First-principles data

Zn₂SiF₈ (space group C2/m, no. 12) by PBEsol (remark: without LO-TO splitting) -> highest-frequency Γ mode without LO–TO splitting 703 cm-1
La₆GeP₂Te₃ (space group P-1, no. 2), neutral V_La (next to 2 Ge, 1 P and 3 Te), simulation box of 36 atoms by LDA (remark: doubtful: the average over energy may be far from the value at the Fermi level itself, and can even change the other way) -> N(E) within ~0.4 eV of E_F 0.357 states/eV per atom
Al₄Fe₇Ge₆ (space group Im-3m, no. 229) by r2SCAN (remark: doubtful) -> N(E) within ~0.4 eV of E_F 0.420 states/eV per atom, spin polarisation near the Fermi level -52.38 %, maximum spin magnetic moment on a single atom 2.026 μ_B
potassium iodate (KIO₃) (space group R3, no. 146) by HSE06 -> calculated widest band gap in the vicinity of the Fermi level 4.172 eV, calculated ε(lowest unoccupied) − ε(highest occupied) 4.172 eV; vs observed: KIO3 (P1): optical gap = 4.02 eV (single crystal, 298 K, optical absorption edge)
D019 Co3Pt (space group P63/mmc), neutral C interstitial, 24-atom cell by HSE03 (remark: doubtful: the cells may be in different spin or electronic states, so their differences needn't come from the stated change) -> N(E) within ~0.4 eV of E_F 0.289 states/eV per atom, spin polarisation near the Fermi level -18.16 %, net spin magnetisation per cell 38.07 μ_B, maximum spin magnetic moment on a single atom 2.207 μ_B
Rb2AgRhCl6 (space group P-3m1) by HSE06 -> calculated energy gap 3.13 eV
V₂Ti₅HfN₄ (space group Pm, no. 6), neutral v_Ti (site 3 of 5), 36-atom cell, chemical potentials of the pure elements by r2SCAN+SOC -> formation energy E_f 3.79 eV
Y2RhCoC (space group P4/mmm), neutral Co vacancy, 30-atom cell by r2SCAN -> mean outward NN displacement Δr around the defect 0.047 Å, max. displacement of host atoms 0.047 Å
ZrHfY₄As₅P (space group Cm, no. 8) by PBEsol -> volume 21.8 Å³ per atom
HfZrO (space group P2/m) by PBEsol -> transverse sound velocity v_t of the polycrystalline aggregate 3.235 km/s, Debye temperature from elastic constants 431.2 K
NiIr₃ (space group P-6m2, no. 187), neutral V_Ir (next to 12 Ir), simulation box of 36 atoms by r2SCAN+SOC -> N(E) within ~0.4 eV of E_F 1.276 states/eV per atom
SnSrS₂(010) (space group P2₁/m, no. 11), 4.1 Å thick film by EV93 -> E_vac − E_VBM 4.08 eV
Pd₆Ca₂As₃ (space group P31m, no. 157) by HSE06 -> N(E) within ~0.4 eV of E_F 0.218 states/eV per atom
Zr4Pd3PtIn8 (space group I4/mmm) by PBEsol -> volume 19.2 Å³ per atom
CuMg₄O₅ (space group I4/mmm, no. 139), Bi_Cu, 1 out of 5 by PBEsol+DMFT -> largest screened d-shell local moment in the paramagnetic phase 0.557 μ_B, largest equal-time local magnetic moment of any d shell 0.799 μ_B
Mn4FeGe3 (space group P-31m) by AM05 -> N(E) within ~0.4 eV of E_F 0.687 states/eV per atom, spin polarisation near the Fermi level -37.27 %, maximum spin magnetic moment on a single atom 3.086 μ_B